the gas-phase reaction GaHCl2 → GaCl2 + H | ωB97M(2)//PBE0-D3(BJ) (remark: not checked against measurements) | bond dissociation energy at 298 K (as an enthalpy): 327.1 kJ/mol
gas-phase reaction Ge(CF3)Cl3 → GeCl3 + CF3 | CCSD(T)//PBE0-D3(BJ) | bond dissociation energy at 298 K (as an enthalpy): 291.5 kJ/mol
the gas-phase reaction Fe(C2H4)(CO)4 → Fe(C2H4)(CO)3 + CO | ωB97M(2)//PBE0-D3(BJ) (remark: this method missed its lab check; far from the other functionals; a ground state's spin is unsure) | bond dissociation energy at 298 K (as an enthalpy): 259.6 kJ/mol
gas-phase reaction SiCl(OH)3 → SiCl(OH)2 + OH | PBE0-D3(BJ) (remark: not checked against measurements) | bond dissociation energy at 298 K (as an enthalpy): 538.6 kJ/mol | entropy of reaction at 298 K and 1 bar: 166 J/(mol K)